First-principles data

aluminum antimonide in F-43m, Ge on Al's site at the Sb core of the 90° Shockley partial, Burgers vector 1/6⟨112⟩, line along ⟨110⟩, glide plane (111), core structure: glide set, with the double-period reconstruction, one defect per 17.5 Å of line | r2SCAN | shortest interatomic distance to Ge at the core in charge state -2 2.64 Å | Löwdin Q(Ge), core site, charge state -2 -0.08 e | Hirshfeld moment on the Ge atom at the dislocation core (q = -2) 0.01 Bohr magnetons | separation between the most favourable binding site and the centre of the dislocation core in charge state -2 0.5 Å | percentage excess in Voronoi volume, in the pristine core, at its preferred site in charge state -2 2.0 %